Simulation summary

| compound | symmetry | case | functional | remark | result |
|---|---|---|---|---|---|
| Y2IrNi3Ga4 | C222 | Pt substituting for Ni (4-fold site), 1 in 9 | PBEsol | - | DOS near EF (about ±0.4 eV) 0.601 states/eV per atom |
| MnPd2Ga | P4/mmm | neutral Pd_Ga defect, 32 atoms/cell | PBEsol | - | DOS near EF (about ±0.4 eV) 0.463 states/eV per atom; spin polarization near EF -47.44 %; net spin magnetic moment per cell 35.65 Bohr magnetons; largest single-site spin moment (m_max) 3.966 Bohr magnetons |
| Ta5NbRh2 | P-4m2 | - | HSE06 | - | DOS near EF (about ±0.4 eV) 0.450 states/eV per atom |
| Ti3Se4 | P63/m | Hf_Ti defect, site fraction 1/12 | PBEsol | doubtful: the average over energy may be far from the value at the Fermi level itself, and can even change the other way | DOS near EF (about ±0.4 eV) 0.552 states/eV per atom |
| LaRh2GaGe | I4mm | - | r2SCAN | - | DOS near EF (about ±0.4 eV) 0.474 states/eV per atom |
| Zn3Ga3Al | R-3 | neutral Zn_Ga defect, 28 atoms/cell | HSE12 | - | DOS near EF (about ±0.4 eV) 0.232 states/eV per atom |
| ScTi2Ni3 | P4/mmm | - | PBEsol | - | DOS near EF (about ±0.4 eV) 1.073 states/eV per atom |
| Ag2TcI6 | R-3 | neutral Ag vacancy, 36-atom cell | HISS | - | DOS near EF (about ±0.4 eV) 0.629 states/eV per atom |
| Ta3W13 | Amm2 | - | SOGGA | - | DOS near EF (about ±0.4 eV) 0.394 states/eV per atom |
| Nb3B4 | C2/m | Zr_Nb defect (7-fold site), site fraction 1/15 | r²SCAN+SOC | - | DOS near EF (about ±0.4 eV) 0.276 states/eV per atom |
| CaPdAu | C2/m | - | PBEsol | - | DOS near EF (about ±0.4 eV) 0.359 states/eV per atom |
| PtTe | R-3m | Ge_Pt defect, site fraction 1/14 | rev-vdW-DF2 | - | DOS near EF (about ±0.4 eV) 0.480 states/eV per atom |
| YAg2Si2 | I4/mmm | - | MS1 | - | DOS near EF (about ±0.4 eV) 0.220 states/eV per atom |
| B2 ruthenium aluminide | Pm-3m | Sb_Ru defect, site fraction 1/16 | HSE06 | - | DOS near EF (about ±0.4 eV) 0.405 states/eV per atom |
| Ti2Te5Se | Pm | - | rev-vdW-DF2 | - | DOS near EF (about ±0.4 eV) 0.376 states/eV per atom; ΔE_mix vs. P21/m TiSe3 and P21/m TiTe3 -3.085 meV per atom |
| rock salt hafnium mononitride | - | Li_Hf defect, doped with 6.25% lithium | HSE06 | - | DOS near EF (about ±0.4 eV) 0.241 states/eV per atom |
| Nb3Mo3CoAl | R3 | neutral N_i defect, 32 atoms/cell | HSE06 | - | DOS near EF (about ±0.4 eV) 0.553 states/eV per atom; spin polarization near EF 8.18 %; net spin magnetic moment per cell 9.932 Bohr magnetons; largest single-site spin moment (m_max) 2.251 Bohr magnetons |
| Zr4Ta2Si4C | C2/m | - | r2SCAN | - | DOS near EF (about ±0.4 eV) 0.412 states/eV per atom; GH 52.28 GPa; polycrystalline Young's modulus (Hill) 133.9 GPa; ΔE_mix vs. C2/m Zr4Ta2C5 and C2/m Zr4Ta2Si5 41.59 meV per atom; νH 0.281; polycrystalline longitudinal sound velocity 4.997 km/s |
| BaCa3Al8 | P3m1 | Ti_Ca defect (next to 12 Al, 3 Ba and 1 Ca), site fraction 1/9 | vdW-DF-cx | - | DOS near EF (about ±0.4 eV) 0.525 states/eV per atom; spin polarization near EF -0.01 %; net spin magnetic moment per cell 0.751 Bohr magnetons; largest single-site spin moment (m_max) 0.649 Bohr magnetons |
| SrPb2SnO | P4/mmm | - | LDA | - | DOS near EF (about ±0.4 eV) 0.240 states/eV per atom; GH 32.80 GPa; polycrystalline Young's modulus (Hill) 83.63 GPa; highest Γ-point phonon frequency of the simulation cell 366.0 cm-1; νH 0.275; polycrystalline longitudinal sound velocity 3.491 km/s |
| NiAl3 | Pmmm | - | optB88-vdW | - | DOS near EF (about ±0.4 eV) 0.379 states/eV per atom |
| YCu3Al2 | Cmcm | Zr substituting for Y, 1 in 4 | vdW-DF2 | - | DOS near EF (about ±0.4 eV) 0.462 states/eV per atom |
| In8P7As | Pmmm | - | OFR2 | - | DOS near EF (about ±0.4 eV) 0.468 states/eV per atom |
| Pt5Ag3 | Cmmm | neutral V_Pt defect (site 3 of 3), 32 atoms/cell | r²SCAN+SOC | - | DOS near EF (about ±0.4 eV) 0.800 states/eV per atom |